Simulation summary

Crystal & Case & Functional & Remark & Result \\
\hline
amorphous oxide of Ga and Zn in the atomic ratio 1:5 & Zn atom (bonded to 4 O; 3.64 Å from the defect) at an O vacancy with one H 2.6 Å away (charge -1; as H on metal; the missing O was bonded to 1 Ga and 2 Zn; the metals nearest to the vacant site are Zn at 1.4 Å, Zn at 1.5 Å, Zn at 1.8 Å, Ga at 2.5 Å and Zn at 2.9 Å) & HSE06 on r²SCAN geometries & such values missed their lab check; a learned potential made the glass; it may ionize in a larger cell; metals trap two of the electrons, and in HSE06 such forms are almost never as stable as charge +1 & C_Q (e²qQ/h) of ⁶⁷Zn 29.4 MHz \\
amorphous In-Ga-Zn oxide (In:Ga:Zn = 2:3:1) & Zn atom (bonded to 4 O at 1.93 to 2.08 Å), defect-free, quenched sample 5 & LAK on r²SCAN geometries & such values missed their lab check; a learned potential made the glass; the sign means little, as η is near 1 & C_Q (e²qQ/h) of ⁶⁷Zn 17.4 MHz \\
amorphous oxide of Ga and Zn in the atomic ratio 1:1 & Zn atom (bonded to 4 O at 1.90 to 2.01 Å), defect-free, quenched sample 3 & LAK on r²SCAN geometries & such values missed their lab check; a learned potential made the glass & C_Q (e²qQ/h) of ⁶⁷Zn 18.5 MHz \\
amorphous oxide of In and Zn in the atomic ratio 5:1 & Zn atom (bonded to 4 O; 2.29 Å from the defect) at an O vacancy (charge +2; the missing O was bonded to 1 In and 2 Zn; nearest metals In at 2.2 Å, Zn at 2.3 Å, Zn at 2.5 Å, In at 3.2 Å and In at 3.7 Å) & LAK on r²SCAN geometries & such values missed their lab check; a learned potential made the glass & C_Q (e²qQ/h) of ⁶⁷Zn 39.9 MHz \\
amorphous In-Ga-Zn-O (In:Ga:Zn = 1:1:4) & Zn atom (bonded to 4 O; 2.79 Å from the defect) at interstitial H (charge -1; as a hydroxyl; nearest metals Zn at 2.4 Å, Ga at 2.6 Å, Zn at 2.6 Å, Ga at 2.7 Å and Zn at 2.8 Å) & r²SCAN & such values missed their lab check; a learned potential made the glass; the structure isn't a minimum in HSE06; it may ionize in a larger cell; metals trap two of the electrons, and in HSE06 such forms are almost never as stable as charge +1; includes a lasting rearrangement of the glass & C_Q (e²qQ/h) of ⁶⁷Zn 38.7 MHz; η$_{Q}$ 0.05 \\
amorphous In-Ga-Zn-O (In:Ga:Zn = 2:1:3) & Zn atom (bonded to 4 O; 3.01 Å from the defect) at two interstitial H from a split H2 (charge 0; as one H on metal and a hydroxyl; the metals nearest to either H are Zn at 1.7 Å, Zn at 1.8 Å, Zn at 2.2 Å, In at 2.6 Å and In at 2.8 Å) & r²SCAN & such values missed their lab check; a learned potential made the glass; the sign means little, as η is near 1 & C_Q (e²qQ/h) of ⁶⁷Zn -17.8 MHz; η$_{Q}$ 0.95 \\
amorphous InGaZnO4 of low density (4.75 g/cm³) & Zn atom (bonded to 4 O; 3.16 Å from the defect) at an O vacancy with one H 4.1 Å away (charge +1; as H on metal; the missing O was bonded to 2 Ga and 1 Zn; the metals nearest to the vacant site are Zn at 2.0 Å, Ga at 2.5 Å, Ga at 3.3 Å, In at 3.6 Å and In at 3.7 Å) & r²SCAN & such values missed their lab check; a learned potential made the glass; includes a lasting rearrangement of the glass; the sign means little, as η is near 1 & C_Q (e²qQ/h) of ⁶⁷Zn -15.5 MHz; η$_{Q}$ 0.93 \\
amorphous In-Ga-Zn-O (In:Ga:Zn = 5:1:6) & Zn atom (bonded to 4 O; 3.88 Å from the defect) at interstitial H (charge -1; as H on metal; nearest metals Zn at 1.6 Å, Zn at 1.9 Å, In at 2.0 Å, Zn at 2.2 Å and In at 3.4 Å) & LAK on r²SCAN geometries & such values missed their lab check; a learned potential made the glass; usually not the lowest form at this charge & C_Q (e²qQ/h) of ⁶⁷Zn -10.0 MHz \\
amorphous In-Zn oxide (In:Zn = 1:5) & Zn atom (bonded to 4 O; to 3 O without the defect; 3.40 Å from the defect) at interstitial H (charge -1; as H on metal; nearest metals Zn at 1.7 Å, Zn at 1.7 Å, Zn at 1.7 Å, Zn at 3.3 Å and Zn at 3.4 Å) & LAK on r²SCAN geometries & such values missed their lab check; a learned potential made the glass; usually not the lowest form at this charge; the sign means little, as η is near 1 & C_Q (e²qQ/h) of ⁶⁷Zn -12.7 MHz \\
amorphous In-Ga-Zn oxide (In:Ga:Zn = 1:1:2) & Zn atom (bonded to 4 O at 1.93 to 2.06 Å), defect-free, quenched sample 7 & LAK on r²SCAN geometries & such values missed their lab check; a learned potential made the glass & C_Q (e²qQ/h) of ⁶⁷Zn 15.8 MHz \\
amorphous oxide of In and Zn in the atomic ratio 1:2 & Zn atom (bonded to 4 O; 3.07 Å from the defect) at interstitial H (charge +1; as a hydroxyl; nearest metals Zn at 2.5 Å, Zn at 2.6 Å, Zn at 2.6 Å, Zn at 2.7 Å and Zn at 2.9 Å) & HSE06 on r²SCAN geometries & such values missed their lab check; a learned potential made the glass & C_Q (e²qQ/h) of ⁶⁷Zn 14.2 MHz \\
amorphous Ga-Zn oxide (Ga:Zn = 2:1) & Zn atom (bonded to 4 O at 1.89 to 1.98 Å), defect-free, quenched sample 6 & r²SCAN with semicore states & such values missed their lab check; a learned potential made the glass & C_Q (e²qQ/h) of ⁶⁷Zn 20.4 MHz \\
amorphous oxide of Ga and Zn in the atomic ratio 1:2 & Zn atom (bonded to 4 O; 2.84 Å from the defect) at an O vacancy (charge +2; the missing O was bonded to 4 Zn; nearest metals Zn at 2.4 Å, Zn at 2.5 Å, Zn at 2.7 Å, Zn at 2.8 Å and Zn at 3.2 Å) & HSE06 on r²SCAN geometries & such values missed their lab check; a learned potential made the glass & C_Q (e²qQ/h) of ⁶⁷Zn 23.8 MHz \\
amorphous In-Ga-Zn-O (In:Ga:Zn = 1:3:6) & Zn atom (bonded to 3 O; to 4 O without the defect; 2.40 Å from the defect) at an O vacancy (charge 0; the missing O was bonded to 2 Ga and 1 Zn; nearest metals Ga at 1.5 Å, Ga at 1.6 Å, Zn at 2.4 Å, Ga at 3.3 Å and Zn at 3.5 Å) & LAK on r²SCAN geometries & such values missed their lab check; a learned potential made the glass & C_Q (e²qQ/h) of ⁶⁷Zn 55.3 MHz \\
amorphous In-Zn oxide (In:Zn = 1:3) & Zn atom (bonded to 4 O; 3.42 Å from the defect) at an O vacancy (charge 0; the missing O was bonded to 1 In and 3 Zn; nearest metals Zn at 1.8 Å, Zn at 1.9 Å, In at 2.2 Å, Zn at 2.8 Å and Zn at 3.4 Å) & HSE06 on r²SCAN geometries & such values missed their lab check; a learned potential made the glass & C_Q (e²qQ/h) of ⁶⁷Zn 16.3 MHz \\
amorphous In-Ga-Zn oxide (In:Ga:Zn = 1:2:1) & Zn atom (bonded to 4 O; 2.79 Å from the defect) at an O vacancy (charge 0; the missing O was bonded to 1 In and 2 Ga; nearest metals Ga at 1.6 Å, In at 1.9 Å, Ga at 2.4 Å, Zn at 2.8 Å and In at 3.6 Å) & LAK on r²SCAN geometries & such values missed their lab check; a learned potential made the glass & C_Q (e²qQ/h) of ⁶⁷Zn 14.7 MHz \\
amorphous Ga-Zn oxide (Ga:Zn = 5:1) & Zn atom (with a share of the trapped electrons; neighbours O at 1.96, 2.00 and 2.09 Å; nearest metal Ga at 2.45 Å; 3.05 Å from the defect) at interstitial H (charge -1; as a hydroxyl; nearest metals Ga at 2.3 Å, Ga at 2.6 Å, Ga at 2.7 Å, Zn at 3.0 Å and Ga at 3.2 Å) & r²SCAN & such values missed their lab check; a learned potential made the glass; metals trap two of the electrons; includes a lasting rearrangement of the glass & C_Q (e²qQ/h) of ⁶⁷Zn 19.6 MHz; η$_{Q}$ 0.60 \\
amorphous oxide of In and Zn in the atomic ratio 1:1 & Zn atom (bonded to 4 O; 3.09 Å from the defect) at an O vacancy holding one H (charge -1; as H on metal; the missing O was bonded to 1 In and 2 Zn; nearest metals Zn at 1.7 Å, In at 1.9 Å, Zn at 2.0 Å, Zn at 3.1 Å and Zn at 3.4 Å) & r²SCAN & such values missed their lab check; a learned potential made the glass; it may ionize in a larger cell; metals trap two of the electrons, and in HSE06 such forms are almost never as stable as charge +1 & C_Q (e²qQ/h) of ⁶⁷Zn -29.7 MHz; η$_{Q}$ 0.21 \\
amorphous In-Ga-Zn-O (In:Ga:Zn = 1:4:1) & Zn atom (bonded to 4 O; 2.70 Å from the defect) at interstitial H (charge -1; as a hydroxyl; nearest metals Zn at 2.7 Å, In at 2.7 Å, In at 3.1 Å, Zn at 3.2 Å and Ga at 3.3 Å) & HSE06 on r²SCAN geometries & such values missed their lab check; a learned potential made the glass; metals trap two of the electrons, and in HSE06 such forms are almost never as stable as charge +1 & C_Q (e²qQ/h) of ⁶⁷Zn -22.4 MHz \\
amorphous In-Ga-Zn-O (In:Ga:Zn = 1:3:2) & Zn atom (bonded to 5 O; 3.74 Å from the defect) at an O vacancy (charge 0; the missing O was bonded to 2 Ga and 2 Zn; nearest metals Zn at 1.5 Å, Ga at 1.5 Å, Zn at 2.3 Å, Ga at 2.3 Å and Ga at 3.5 Å) & r²SCAN & such values missed their lab check; a learned potential made the glass & C_Q (e²qQ/h) of ⁶⁷Zn 7.0 MHz; η$_{Q}$ 0.72 \\
amorphous In-Ga-Zn-O (In:Ga:Zn = 5:1:3) & Zn atom (neighbours O at 1.88, 1.89 and 2.02 Å; nearest metal Zn at 2.97 Å; 2.39 Å from the defect) at an O vacancy (charge +2; the missing O was bonded to 2 In and 2 Zn; nearest metals Zn at 2.4 Å, In at 2.6 Å, Zn at 2.6 Å, In at 2.7 Å and In at 3.3 Å) & LAK on r²SCAN geometries & such values missed their lab check; a learned potential made the glass; includes a lasting rearrangement of the glass & C_Q (e²qQ/h) of ⁶⁷Zn 50.0 MHz; η$_{Q}$ 0.66 \\
amorphous oxide of In and Zn in the atomic ratio 2:1 & Zn atom (bonded to 5 O at 1.97 to 2.24 Å), defect-free, quenched sample 7 & r²SCAN with semicore states & such values missed their lab check; a learned potential made the glass & C_Q (e²qQ/h) of ⁶⁷Zn -9.0 MHz \\
amorphous In-Ga-Zn oxide (In:Ga:Zn = 2:1:2) & Zn atom (bonded to 4 O; 2.49 Å from the defect) at interstitial H (charge +1; as a hydroxyl; nearest metals Zn at 2.5 Å, Ga at 2.5 Å, Zn at 2.5 Å, In at 2.7 Å and In at 2.7 Å) & r²SCAN & such values missed their lab check; a learned potential made the glass; includes a lasting rearrangement of the glass & C_Q (e²qQ/h) of ⁶⁷Zn 23.8 MHz; η$_{Q}$ 0.74 \\